Calculated properties

## La2MnAl3 (space group R-3m, rhombohedral)
r²SCAN results
net moment: 0.6 μB/atom

## Li4CrGeO6 (space group C2, monoclinic)
r2SCAN+U shifted to the HSE06 gap results
refractive index at 589 nm (at 7° from c): 1.92
refractive index at 589 nm (nearly perpendicular to the bc plane): 2.14
refractive index at 589 nm (along b): 2.16

## Y3MgCo8 (space group R3m, rhombohedral)
r²SCAN results
energy of formation: -0.1 eV/atom

## CuAuGa4 (space group P4/mmm, tetragonal)
r²SCAN results
reflectance (450 nm): 76 %
reflectance (550 nm): 64 %
reflectance (633 nm): 64 %
reflectance (650 nm): 64 %